Calculated properties

| formula | space group | theory | result |
|---|---|---|---|
| BaSr7Si16 | Pm | r2SCAN | average nearest-neighbor distance around Ba (CN = 9) 3.387 Å; average nearest-neighbor distance around Sr (CN = 9) 3.358 Å |
| CdBa<sub>2</sub>B<sub>2</sub>O<sub>6</sub> | #12 | HSE06 | average nearest-neighbor distance around Ba (CN = 9) 2.826 Å |
| MgBa<sub>2</sub>B<sub>2</sub>S<sub>6</sub> | #12 | r2SCAN | average nearest-neighbor distance around Ba (CN = 9) 3.312 Å |